Calculations on AlGeHSr in P3m1 with an optimally tuned hybrid with spin-orbit coupling yield a calculated band gap of 1.1 eV. Calculations on Cd₂O₇P₂ in C2/c with DFT-HSE06 yield a calculated band gap of 4.9 eV. Calculations on InSc₂Se in P6₃/mmc with DFT-r2SCAN yield a calculated band gap of 0.0 eV. With DFT-HSE06, we obtain for CaSO4 in P6222 a calculated band gap of 7.6 eV.